Calculated properties

AlBN₂ (Pmn2₁, no. 31) (at a pressure of 16 GPa) was studied in DD-RSH-CAM, where its calculated band gap equals 6.5 eV.

Hf₃TeSe (Cmcm, no. 63) was studied in r2SCAN+D3(BJ), where its density of states within about 0.4 eV of the Fermi energy equals 0.391 states/eV per atom, its largest normal-mode wavenumber at the simulation cell's Brillouin-zone center equals 200.1 cm^-1 and its ΔE_mix vs. I4/mmm Hf₃Te₂ and I4/mmm Hf₃Se₂ equals 11.55 meV/atom.

Within PET-OMat-S (machine-learned potential), In3Al2Sb5 (R3m) is found to have a formation enthalpy of -0.1 eV atom⁻¹.

CaGeN (P4/nmm) was studied in r2SCAN (remark: without LO-TO splitting), where its maximum zone-center phonon frequency (no LO-TO splitting) equals 751 cm^-1.

Within LDA, Mg4HgO5 (I4/m) is found to have a calculated smallest valence-to-conduction band gap at the same k-point of 2.059 eV.

PtCa₃O₄ (I4/mmm, no. 139) was studied in PBEsol (remark: without LO-TO splitting), where its maximum zone-center phonon frequency (no LO-TO splitting) equals 733 cm^-1.

Within rSCAN, ordered Cs₁.₅K₀.₅Mo₀.₅W₀.₅O₄ (P3m1, no. 156) (remark: doubtful) is found to have a hole effective mass m_h* harmonically averaged over directions of 5.448 m_e.

Sc₄AsTe₃ (Cmmm, no. 65) was studied in HSE06, where its calculated band gap equals 0.0 eV.

CuIrW₂ (I4/mmm, no. 139) was studied in LDA, where its density of states within about 0.2 eV of the Fermi energy equals 1.058 states/eV per atom and its Fermi-surface average of v_F equals 3.320 10⁵ m/s.

Within MACE-MPA-0 (machine-learned potential), Ni₁₀FeMn (C2/m, no. 12) is found to have a formation enthalpy of -0.1 eV atom⁻¹.

Within HSE06, SnSrTl₂Te₄ (I-42m, no. 121) is found to have a formation enthalpy of -0.7 eV atom⁻¹.

CdAuNi₂ (P4/mmm, no. 123) (+0.5% uniaxial deformation along [100]) was studied in r2SCAN+SOC, where its volume per atom equals 14 A^3/atom.